compound  system  theory  remark  result
a 2-atom Nb cluster on bare GaN(10-10)  lowest form found, unreacted with the surface  PBEsol  the same calculation in r2SCAN+rVV10 missed its lab check; rests on an intact structure that is metastable against reacting with the surface  energy per atom relative to the bulk metal 2.16 eV
a 3-atom Pd cluster on bare ZrN(100)  lowest form found, unreacted with the surface  RPBE  the same calculation in r2SCAN+rVV10 missed its lab check; this method wrongly makes the bulk metal magnetic; the flat form isn't level  energy per atom relative to the bulk metal 0.42 eV
cluster of 5 Ir atoms on the bare monoclinic WO3(001) surface  most stable configuration found, no reaction with the surface  PBEsol  the same calculation in r2SCAN+rVV10 missed its lab check  energy per atom relative to the bulk metal 2.37 eV; average binding energy per atom of the supported cluster, free-atom reference (positive = bound) 6.00 eV; fragmentation energy into adsorbed clusters of 3 and 2 atoms 3.71 eV
cluster of 2 Co atoms on the bare monoclinic ZrO2(-111) surface  most stable configuration found, no reaction with the surface  r²SCAN+rVV10  this method missed its lab check; the reference is hcp Co, though this method puts fcc lower  energy per atom relative to the bulk metal 2.16 eV
5-atom Pt cluster on the β-Si3N4(10-10) surface with NH2 and NH groups at 4.5 and 4.5 per nm², respectively  most stable configuration found, no reaction with the surface  r²SCAN+rVV10  this method missed its lab check; may include a change of the surface itself; a lower flat form between the capping groups may have been missed; the flat form isn't level  energy per atom relative to the bulk metal 1.88 eV; average binding energy per atom of the supported cluster, free-atom reference (positive = bound) 4.23 eV; fragmentation energy into adsorbed clusters of 3 and 2 atoms 2.42 eV
a 3-atom Mg cluster on Si(100)-(2×1), with one H on each dimer atom  lowest form found, unreacted with the surface  PBEsol  the same calculation in r2SCAN+rVV10 missed its lab check  energy per atom relative to the bulk metal 0.99 eV; average binding energy per atom of the supported cluster, free-atom reference (positive = bound) 0.72 eV
Pd4 cluster on Rh(111)  most stable configuration found, no reaction with the surface  r²SCAN+rVV10  this method missed its lab check; a larger cell may hold a lower, longer shape; the slab's magnetism may be an artefact; this method wrongly makes the bulk metal magnetic  energy per atom relative to the bulk metal 0.40 eV
cluster of 3 Re atoms on a WS2 monolayer  most stable configuration found, no reaction with the surface  rev-vdW-DF2  the same calculation in r2SCAN+rVV10 missed its lab check; rests on an intact structure that is metastable against reacting with the surface  energy per atom relative to the bulk metal 4.16 eV; average binding energy per atom of the supported cluster, free-atom reference (positive = bound) 3.93 eV